Computed values

Al(C2H5)Cl* → AlCl* + C2H5* on D0₂₃ ZrAl3(110) (Al-terminated) / harmonic transition-state theory on r2SCAN+rVV10//rev-vdW-DF2 (remark: the same calculation in rev-vdW-DF2 missed its lab check on barriers) / log10 of the forward rate coefficient in s⁻¹ at 200 °C 8.5 / log10 of the forward rate coefficient in s⁻¹ at 300 °C 9.1 / log10 of the forward rate coefficient in s⁻¹ at 400 °C 9.6 / log10 of the site-normalized backward rate constant in s⁻¹ at unit coverages, 300 °C 11.8
the reaction Rh(hfac)(CO)2* → Rh(hfac)(CO)* + CO* on Rh(111) precovered with 4.5 C2H5 per nm², 1.57 nm² cell, hfac: hexafluoroacetylacetonate / harmonic transition-state theory on optB88-vdW//rev-vdW-DF2 (remark: the same calculation in rev-vdW-DF2 missed its lab check on clean surfaces' barriers; may be too fast, as any rise to the separated fragments isn't counted) / log10 of the forward rate coefficient in s⁻¹ at 200 °C 11.1 / log10 of the forward rate coefficient in s⁻¹ at 300 °C 11.4 / log10 of the forward rate coefficient in s⁻¹ at 400 °C 11.6 / common logarithm of the reaction probability per surface collision from the gas phase at 300 °C, layer blocking not included 0.0
Ta(CH3O)4(NH)* → Ta(CH3OH)(CH3O)3N* on the N-terminated ε-TaN(10-11) surface / harmonic transition-state theory on r2SCAN+rVV10//rev-vdW-DF2 (remark: the same calculation in rev-vdW-DF2 missed its lab check on barriers) / log10 of the forward rate coefficient in s⁻¹ at 200 °C 1.3 / log10 of the forward rate coefficient in s⁻¹ at 300 °C 3.6 / log10 of the forward rate coefficient in s⁻¹ at 400 °C 5.1 / common logarithm of the rate constant of the back reaction in s⁻¹ at 300 °C 7.5
CHNH2* → CHNH* + H*, Al/Cu-terminated η2-CuAl(001), axes b < c < a / harmonic transition-state theory on r2SCAN+rVV10//rev-vdW-DF2 (remark: the same calculation in rev-vdW-DF2 missed its lab check on barriers) / log10 of the forward rate coefficient in s⁻¹ at 200 °C 3.6 / log10 of the forward rate coefficient in s⁻¹ at 300 °C 5.3 / log10 of the forward rate coefficient in s⁻¹ at 400 °C 6.5 / log10 of the site-normalized backward rate constant in s⁻¹ at unit coverages, 300 °C 2.0
cleavage of CHC* into CH* and C* on Al/Cu-terminated θ-CuAl2(101) / harmonic transition-state theory on rev-vdW-DF2 (remark: this method missed its lab check on barriers; the saddle has no imaginary mode on a rigid slab; the surface itself rearranges) / log10 of the forward rate coefficient in s⁻¹ at 200 °C 0.8 / log10 of the forward rate coefficient in s⁻¹ at 300 °C 3.0 / log10 of the forward rate coefficient in s⁻¹ at 400 °C 4.5
the reaction CH3CH2OH* + Cl* → CH3CH2O* + HCl* on Ru(0001) precovered with 5.9 Cl per nm², 1.02 nm² cell / harmonic transition-state theory on rev-vdW-DF2 (remark: this method missed its lab check on clean surfaces' barriers) / log10 k_fwd (s⁻¹ per site, unit coverages) at 200 °C -5.5 / log10 k_fwd (s⁻¹ per site, unit coverages) at 300 °C -2.4 / log10 k_fwd (s⁻¹ per site, unit coverages) at 400 °C -0.2 / log10 of the site-normalized backward rate constant in s⁻¹ at unit coverages, 300 °C 5.9
SiClF* ⟶ SiCl* + F* on the Si-terminated ZrSi2(021) surface (c < a < b) / harmonic transition-state theory on RPBE//rev-vdW-DF2 / log10 of the forward rate coefficient in s⁻¹ at 200 °C 5.6 / log10 of the forward rate coefficient in s⁻¹ at 300 °C 6.9 / log10 of the forward rate coefficient in s⁻¹ at 400 °C 7.7 / log10 of the site-normalized backward rate constant in s⁻¹ at unit coverages, 300 °C 4.4
the reaction Me-amd* + H2O* → HMe-amd* + OH* on Co(0001), HMe-amd: N,N'-dimethylacetamidine, Me-amd: N,N'-dimethylacetamidinate / harmonic transition-state theory on r2SCAN+rVV10//rev-vdW-DF2 (remark: the same calculation in rev-vdW-DF2 missed its lab check on barriers) / log10 k_fwd (s⁻¹ per site, unit coverages) at 200 °C 8.3 / log10 k_fwd (s⁻¹ per site, unit coverages) at 300 °C 8.7 / log10 k_fwd (s⁻¹ per site, unit coverages) at 400 °C 9.1 / log10 of the site-normalized backward rate constant in s⁻¹ at unit coverages, 300 °C 7.3
the reaction MoI4* + SiI3* → MoI3* + SiI4* on Si-terminated Mo5Si3(110) / harmonic transition-state theory on r2SCAN+rVV10//rev-vdW-DF2 (remark: the same calculation in rev-vdW-DF2 missed its lab check on barriers; close to its periodic image, so may depend on the cell's size; the saddle is only one stage's, and another may be higher; a much lower path may exist; DFT didn't follow the whole path) / log10 k_fwd (s⁻¹ per site, unit coverages) at 200 °C -11.1 / log10 k_fwd (s⁻¹ per site, unit coverages) at 300 °C -6.9 / log10 k_fwd (s⁻¹ per site, unit coverages) at 400 °C -3.9
reaction Sc(Me-amd)Cp2* → ScCp2* + Me-amd* on Al/Sc-terminated Al3Sc(111) precovered with 6.9 H per nm², 2.03 nm² cell, Me-amd: N,N'-dimethylacetamidinate / harmonic transition-state theory on RPBE//rev-vdW-DF2 (remark: the search may have missed a lower arrangement of the layer; only an estimate, as no saddle converged; may be too fast, as any rise to the separated fragments isn't counted; further bonds break past the saddle; the reactant is unbound in this method, so this means little) / log10 of the forward rate coefficient in s⁻¹ at 200 °C -9.3 / log10 of the forward rate coefficient in s⁻¹ at 300 °C -5.8 / log10 of the forward rate coefficient in s⁻¹ at 400 °C -3.4
the reaction CH2NH2* → CH2* + NH2* on Al-terminated Ni2Al3(10-11) / harmonic transition-state theory on r2SCAN+rVV10//rev-vdW-DF2 (remark: the same calculation in rev-vdW-DF2 missed its lab check on barriers) / log10 of the forward rate coefficient in s⁻¹ at 200 °C -0.5 / log10 of the forward rate coefficient in s⁻¹ at 300 °C 2.1 / log10 of the forward rate coefficient in s⁻¹ at 400 °C 3.9 / log10 of the site-normalized backward rate constant in s⁻¹ at unit coverages, 300 °C -8.9
Co(tmeda)Cl2(ads) + SiI3(ads) → Co(tmeda)Cl(ads) + SiClI3(ads) on CoSi2(110) with mixed Co/Si termination, tmeda: tetramethylethylenediamine / harmonic transition-state theory on rev-vdW-DF2 (remark: this method missed its lab check on barriers; close to its periodic image, so may depend on the cell's size; only an estimate, as no saddle converged) / log10 k_fwd (s⁻¹ per site, unit coverages) at 200 °C 4.7 / log10 k_fwd (s⁻¹ per site, unit coverages) at 300 °C 6.2 / log10 k_fwd (s⁻¹ per site, unit coverages) at 400 °C 7.2 / log10 of the site-normalized backward rate constant in s⁻¹ at unit coverages, 300 °C 10.4
the reaction MoO2F2* → MoO2F* + F* on Mo(110) precovered with 10.7 Si per nm², 1.12 nm² cell / harmonic transition-state theory on optB88-vdW//rev-vdW-DF2 (remark: the same calculation in rev-vdW-DF2 missed its lab check on clean surfaces' barriers; the surface itself rearranges; an adsorbed state may be short-lived; no saddle, as the path falls straight to the products; may be too fast, as any rise to the separated fragments isn't counted) / log10 of the forward rate coefficient in s⁻¹ at 200 °C 11.8 / log10 of the forward rate coefficient in s⁻¹ at 300 °C 12.0 / log10 of the forward rate coefficient in s⁻¹ at 400 °C 12.1
reaction Ni(Me-amd)2* → Ni(Me-amd)* + Me-amd* on Al/Ni-terminated NiAl(110) precovered with 7.3 CH3 per nm², 1.64 nm² cell, Me-amd: N,N'-dimethylacetamidinate / harmonic transition-state theory on optB88-vdW//rev-vdW-DF2 (remark: the same calculation in rev-vdW-DF2 missed its lab check on clean surfaces' barriers; the surface itself rearranges; a bond is so stretched that an adsorbate may be little more than its pieces; the layer rearranges into a higher form than its reference, and a lower one may exist; may be too fast, as any rise to the separated fragments isn't counted) / log10 of the forward rate coefficient in s⁻¹ at 200 °C 11.2 / log10 of the forward rate coefficient in s⁻¹ at 300 °C 11.8 / log10 of the forward rate coefficient in s⁻¹ at 400 °C 12.3
elementary step AlCl3* → AlCl2* + Cl* on Al3Ti(110) (Al termination) with CH3CH(CH3)O pre-adsorbed at 3.6 per nm², A = 1.4 nm² / harmonic transition-state theory on r2SCAN+rVV10//rev-vdW-DF2 (remark: the same calculation in rev-vdW-DF2 missed its lab check on clean surfaces' barriers; the layer rearranges into a higher form than its reference, and a lower one may exist; an adsorbed state may be short-lived; no saddle was found on the path; may be too fast, as any rise to the separated fragments isn't counted) / log10 of the forward rate coefficient in s⁻¹ at 200 °C 10.6 / log10 of the forward rate coefficient in s⁻¹ at 300 °C 11.0 / log10 of the forward rate coefficient in s⁻¹ at 400 °C 11.4
reaction Hf(CH3O)(MeCp)2* → Hf(CH3O)(MeCp)* + (MeCp)* on Hf/N-terminated HfN(100) / harmonic transition-state theory on optB88-vdW//rev-vdW-DF2 (remark: the same calculation in rev-vdW-DF2 missed its lab check on barriers; only an estimate, as no saddle converged) / log10 of the forward rate coefficient in s⁻¹ at 200 °C 12.7 / log10 of the forward rate coefficient in s⁻¹ at 300 °C 12.8 / log10 of the forward rate coefficient in s⁻¹ at 400 °C 12.9 / log10 of the site-normalized backward rate constant in s⁻¹ at unit coverages, 300 °C 4.9
the reaction Ru(tmm)(CO)3* → Ru(CO)3* + tmm* on Al-terminated RuAl(100) precovered with 5.0 C2H5 per nm², 1.61 nm² cell, tmm: trimethylenemethane / harmonic transition-state theory on optB88-vdW//rev-vdW-DF2 (remark: the same calculation in rev-vdW-DF2 missed its lab check on clean surfaces' barriers; DFT didn't follow the whole path; may be too fast, as any rise to the separated fragments isn't counted) / log10 of the forward rate coefficient in s⁻¹ at 200 °C -6.7 / log10 of the forward rate coefficient in s⁻¹ at 300 °C -3.7 / log10 of the forward rate coefficient in s⁻¹ at 400 °C -1.6 / common logarithm of the reaction probability per surface collision from the gas phase at 300 °C, layer blocking not included -16.5
Langmuir–Hinshelwood step acac(a) + HCOOH(a) → Hacac(a) + HCOO(a) over Ir(100), Hacac: acetylacetone (enol), acac: acetylacetonate / harmonic transition-state theory on optB88-vdW//rev-vdW-DF2 (remark: the same calculation in rev-vdW-DF2 missed its lab check on barriers; the barrier may be too low, as DFT didn't follow the whole path; a lower minimum lies just before the saddle) / log10 k_fwd (s⁻¹ per site, unit coverages) at 200 °C 10.9 / log10 k_fwd (s⁻¹ per site, unit coverages) at 300 °C 10.9 / log10 k_fwd (s⁻¹ per site, unit coverages) at 400 °C 10.9
reaction MoI4* + Si* → MoI3* + SiI* on Si-terminated Mo3Si(110) precovered with 8.9 Si per nm², A = 1.35 nm² / harmonic transition-state theory on r2SCAN+rVV10//rev-vdW-DF2 (remark: the same calculation in rev-vdW-DF2 missed its lab check on clean surfaces' barriers; may be too fast, as any rise to the separated fragments isn't counted) / log10 k_fwd (s⁻¹ per site, unit coverages) at 200 °C 4.9 / log10 k_fwd (s⁻¹ per site, unit coverages) at 300 °C 6.3 / log10 k_fwd (s⁻¹ per site, unit coverages) at 400 °C 7.2
the reaction Si3H8* → SiH3SiH2* + SiH3* on Si-terminated MnP-type RhSi(011) (axes b < a < c) precovered with 10.1 F per nm², 1.58 nm² cell / harmonic transition-state theory on r2SCAN+rVV10//rev-vdW-DF2 (remark: the same calculation in rev-vdW-DF2 missed its lab check on clean surfaces' barriers; the surface itself rearranges; the layer rearranges into a lower form than its reference; the layer has a lower arrangement that the search missed; counts from the reactant's rearranged layer; the top may be too high, as its layer is in a higher form than the reactant's; may include a further rebuilding of the surface; only an estimate, as no saddle converged) / log10 of the forward rate coefficient in s⁻¹ at 200 °C -1.9 / log10 of the forward rate coefficient in s⁻¹ at 300 °C 0.8 / log10 of the forward rate coefficient in s⁻¹ at 400 °C 2.8
reaction TiCpCl3* + H* → TiCl3* + CpH* on Si/Ti-terminated C54-TiSi2(131) (axes a < b < c) / harmonic transition-state theory on RPBE//rev-vdW-DF2 (remark: the saddle is only one stage's, and another may be higher; DFT didn't follow the whole path) / log10 k_fwd (s⁻¹ per site, unit coverages) at 200 °C -7.2 / log10 k_fwd (s⁻¹ per site, unit coverages) at 300 °C -3.8 / log10 k_fwd (s⁻¹ per site, unit coverages) at 400 °C -1.4 / log10 of the site-normalized backward rate constant in s⁻¹ at unit coverages, 300 °C -11.1
the reaction Ti(N(CH3)2)2Cl2* → Ti(N(CH3)2)Cl2* + N(CH3)2* on Al-terminated γ-TiAl(110) precovered with 3.7 N(CH3)2 per nm², 1.37 nm² cell / harmonic transition-state theory on rev-vdW-DF2 (remark: this method missed its lab check on clean surfaces' barriers; the layer rearranges into a higher form than its reference, and a lower one may exist; may be too fast, as any rise to the separated fragments isn't counted) / log10 of the forward rate coefficient in s⁻¹ at 200 °C -20.1 / log10 of the forward rate coefficient in s⁻¹ at 300 °C -15.3 / log10 of the forward rate coefficient in s⁻¹ at 400 °C -11.9 / common logarithm of the reaction probability per surface collision from the gas phase at 300 °C, layer blocking not included -28.4
Ni(CH2CHCH2)2* scission to Ni(CH2CHCH2)(CH2CCH2)* + H* over Ni-terminated δ-phase Ni2Si (100) (lattice axes b < a < c) carrying 8.6 preadsorbed SiCl per nm², A = 1.05 nm² / harmonic transition-state theory on optB88-vdW//rev-vdW-DF2 (remark: the same calculation in rev-vdW-DF2 missed its lab check on clean surfaces' barriers; the layer has a lower arrangement that the search missed; the surface itself rearranges; the layer rearranges into a higher form than its reference, and a lower one may exist; the barrier may be too low, as DFT didn't follow the whole path) / log10 of the forward rate coefficient in s⁻¹ at 200 °C -37.9 / log10 of the forward rate coefficient in s⁻¹ at 300 °C -29.4 / log10 of the forward rate coefficient in s⁻¹ at 400 °C -23.5 / common logarithm of the reaction probability per surface collision from the gas phase at 300 °C, layer blocking not included -40.6
elementary step Ta(CH3)3Cl2* → Ta(CH2)(CH3)2Cl2* + H* on Al3Ta(110) (Al termination) with CH3CH(CH2)CH3 pre-adsorbed at 3.6 per nm², A = 1.4 nm² / harmonic transition-state theory on RPBE//rev-vdW-DF2 (remark: the layer rearranges into a higher form than its reference, and a lower one may exist; may be too fast, as any rise to the separated fragments isn't counted; the reactant is unbound in this method, so this means little) / log10 of the forward rate coefficient in s⁻¹ at 200 °C -20.6 / log10 of the forward rate coefficient in s⁻¹ at 300 °C -15.1 / log10 of the forward rate coefficient in s⁻¹ at 400 °C -11.2
cyclo[CH(SiCl2)CHCHCHCH](ads) → Cp(ads) + SiCl2(ads) on tetragonal MoSi2(110) with Mo/Si termination / harmonic transition-state theory on RPBE//rev-vdW-DF2 / log10 of the forward rate coefficient in s⁻¹ at 200 °C 6.9 / log10 of the forward rate coefficient in s⁻¹ at 300 °C 8.3 / log10 of the forward rate coefficient in s⁻¹ at 400 °C 9.4 / log10 of the site-normalized backward rate constant in s⁻¹ at unit coverages, 300 °C 11.5
reaction Ti(CH3)(NH2)Cp2* + H* → Ti(NH2)Cp2* + CH4* on N/Ti-terminated TiN(100) / harmonic transition-state theory on optB88-vdW//rev-vdW-DF2 (remark: the same calculation in rev-vdW-DF2 missed its lab check on barriers) / log10 k_fwd (s⁻¹ per site, unit coverages) at 200 °C 2.2 / log10 k_fwd (s⁻¹ per site, unit coverages) at 300 °C 4.1 / log10 k_fwd (s⁻¹ per site, unit coverages) at 400 °C 5.4 / log10 of the site-normalized backward rate constant in s⁻¹ at unit coverages, 300 °C -10.6
the reaction (Cp)* → cyclo[CCHCHCHCH]* + H* on Sc/Si-terminated ScSi(010) (axes c < a < b) / harmonic transition-state theory on RPBE//rev-vdW-DF2 / log10 of the forward rate coefficient in s⁻¹ at 200 °C -4.1 / log10 of the forward rate coefficient in s⁻¹ at 300 °C -1.2 / log10 of the forward rate coefficient in s⁻¹ at 400 °C 0.8 / log10 of the site-normalized backward rate constant in s⁻¹ at unit coverages, 300 °C 2.2
the reaction TaCl5* + Si* → TaCl4* + SiCl* on Si-terminated TaSi2(10-12) precovered with 11.8 Si per nm², 1.53 nm² cell / harmonic transition-state theory on rev-vdW-DF2 (remark: this method missed its lab check on clean surfaces' barriers; a ligand has nearly left the adsorbed molecule; the surface itself rearranges; may be too fast, as any rise to the separated fragments isn't counted) / log10 k_fwd (s⁻¹ per site, unit coverages) at 200 °C 5.6 / log10 k_fwd (s⁻¹ per site, unit coverages) at 300 °C 6.9 / log10 k_fwd (s⁻¹ per site, unit coverages) at 400 °C 7.8
breakdown of CCHCHCC already adsorbed on copper (111) into CHCC* and CHC* / harmonic transition-state theory on RPBE//rev-vdW-DF2 / log10 of the forward rate coefficient in s⁻¹ at 200 °C -9.3 / log10 of the forward rate coefficient in s⁻¹ at 300 °C -5.3 / log10 of the forward rate coefficient in s⁻¹ at 400 °C -2.4 / log10 of the site-normalized backward rate constant in s⁻¹ at unit coverages, 300 °C 8.2
splitting of surface-bound Si3H8 into surface-bound SiH3SiHSiH3 and H on the Co/Si-terminated (100) face of CoSi already carrying 3.4 CO adsorbates per square nanometer, A = 1.17 nm² / harmonic transition-state theory on rev-vdW-DF2 (remark: this method missed its lab check on clean surfaces' barriers; it may split as it lands; the barrier may be too low, as DFT didn't follow the whole path) / log10 of the forward rate coefficient in s⁻¹ at 200 °C 12.6 / log10 of the forward rate coefficient in s⁻¹ at 300 °C 12.9 / log10 of the forward rate coefficient in s⁻¹ at 400 °C 13.1